First-principles data

Ruddlesden-Popper distrontium stannate (space group #139), +1.2% biaxial strain in the (100) plane / SevenNet-0 (machine-learned potential) / lowest ω_opt(Γ) (< 0 if imaginary) 62.54 cm⁻¹
Mg3SeTe2 (space group Imm2), +0.75% biaxial strain in the (010) plane / CHGNet 0.3.0 (machine-learned potential) / lowest ω_opt(Γ) (< 0 if imaginary) 43.99 cm⁻¹
PtIn2 (space group #225) / LDA / lowest ω_opt(Γ) (< 0 if imaginary) 142.6 cm⁻¹
SnSi2O6 (space group C222) / PBE / lowest ω_opt(Γ) (< 0 if imaginary) -79.02 cm⁻¹
GaAlN2 (space group #160), +3% biaxial strain in the (0001) plane, other dimensions held / PET-MAD-S 1.6 (machine-learned potential) / lowest ω_opt(Γ) (< 0 if imaginary) 189.9 cm⁻¹
In2TeSe, sheet / PBEsol / lowest ω_opt(Γ) (< 0 if imaginary) 33.74 cm⁻¹
ScZn3B (space group #221) / PBEsol / lowest ω_opt(Γ) (< 0 if imaginary) -139.6 cm⁻¹
4H-metallic silver (space group #194) / PBEsol / lowest ω_opt(Γ) (< 0 if imaginary) 53.02 cm⁻¹
HfW2VO8 (space group #115) / PET-OMat-S (machine-learned potential) (remark: doubtful: it relaxed to a cell whose proportions differ from the given one's by over 8%) / lowest ω_opt(Γ) (< 0 if imaginary) 45.39 cm⁻¹
Ga2PSb (space group R3m), on the lattice of Ga2AsSb / PET-OMAD-S (machine-learned potential) / lowest ω_opt(Γ) (< 0 if imaginary) 60.87 cm⁻¹
WMo (space group Cmmm) / CHGNet 0.3.0 (machine-learned potential) / lowest ω_opt(Γ) (< 0 if imaginary) 80.04 cm⁻¹
Al4PAs3 (space group #7) / MACE-MPA-0 (machine-learned potential) / lowest ω_opt(Γ) (< 0 if imaginary) 84.13 cm⁻¹
HfZr5N6 (space group #8) / PET-MAD-S 1.6 (machine-learned potential) / lowest ω_opt(Γ) (< 0 if imaginary) 140.4 cm⁻¹
Cr2BiBr2I (space group #25) / LDA / lowest ω_opt(Γ) (< 0 if imaginary) 47.06 cm⁻¹
KLi6BiO6 (space group #166), +0.5% uniaxial strain along [1-100] / PBE / lowest ω_opt(Γ) (< 0 if imaginary) 79.09 cm⁻¹ / direction-averaged optical dielectric constant 3.837 / static refractive index n(0) averaged over directions 1.959
B2NP (space group #187) / r²SCAN+D4 / lowest ω_opt(Γ) (< 0 if imaginary) -202.8 cm⁻¹
Al3NPAs (space group #156) / r2SCAN / lowest ω_opt(Γ) (< 0 if imaginary) 86.40 cm⁻¹
Se (space group P3121), +3% biaxial strain in the (0001) plane / PBE+D3(BJ) / lowest ω_opt(Γ) (< 0 if imaginary) 117.9 cm⁻¹
L10 iron platinum, +1% biaxial strain in the (001) plane / MEAM (force field) / lowest ω_opt(Γ) (< 0 if imaginary) 177.7 cm⁻¹
beryllium (space group #194) / PET-OMAD-S (machine-learned potential) / lowest ω_opt(Γ) (< 0 if imaginary) 466.2 cm⁻¹
Sc2InN3 (space group Immm), at 2 GPa / PET-MAD-S 1.6 (machine-learned potential) / lowest ω_opt(Γ) (< 0 if imaginary) 152.6 cm⁻¹
PbFI, 2D slab, +1.5% biaxial strain in its plane / SevenNet-l3i5 (machine-learned potential) / lowest ω_opt(Γ) (< 0 if imaginary) 27.63 cm⁻¹
Zr2Cr2WRe (space group #12) / SevenNet-l3i5 (machine-learned potential) / lowest ω_opt(Γ) (< 0 if imaginary) 69.14 cm⁻¹
PVO4 (space group #88) / PET-OMAD-S (machine-learned potential) / lowest ω_opt(Γ) (< 0 if imaginary) 76.06 cm⁻¹